{"formula": "Ga4PAs3", "sg": "P-4m2", "case": "S substituting for P, 1 in 4", "xc": "HSE06", "remark": "doubtful: it includes the strain energy of another functional's geometry", "substitution energy [eV]": 0.85}
{"formula": "AgCu9", "sg": "P4/mmm, tetragonal", "case": "(110) slab, 3.7 Å thin film", "xc": "r2SCAN+D3(BJ)-ATM", "remark": "doubtful", "electronic density of states near the Fermi level (within about 0.2 eV) [states/eV per atom]": 0.221}
{"formula": "HP-Bi2O3", "case": "Sb on the Bi site (Sb_{Bi}) (3-fold site), 1/16 substitution", "xc": "PBEsol", "theoretical largest Eg near the Fermi energy [eV]": 1.571, "theoretical energy separation between the highest filled and lowest empty states [eV]": 1.571, "measured": "Bi2O3 (phase not stated): band gap 2.8 eV (n-type)"}
{"formula": "Sc4Ge2O", "sg": "I4/mmm", "case": "Al substituting for Ge, 1 in 10", "xc": "HSE06", "remark": "doubtful: the cells may differ in a second way, such as a distortion that only some of them made, so their differences needn't come from the stated change", "electronic density of states near the Fermi level (within about 0.4 eV) [states/eV per atom]": 0.615}
{"formula": "In5S7", "sg": "C2/m, monoclinic", "case": "(110) slab, 7.2 Å thin film", "xc": "r²SCAN", "EA [eV]": 4.98}
{"formula": "PdAuIn2", "sg": "P4/mmm, tetragonal", "xc": "LDA", "remark": "doubtful: it includes the strain energy of another functional's geometry", "E_form [eV atom⁻¹]": -0.29}
{"formula": "Zr3Ta2C5", "sg": "C2/m, monoclinic", "case": "(100) slab, 18.7 Å thin film", "xc": "HSEsol", "vacuum work function [eV]": 4.75}
{"formula": "ScBi2SbSe6", "sg": "Cm", "xc": "r2SCAN+D3(BJ)", "theoretical smallest direct gap [eV]": 1.327}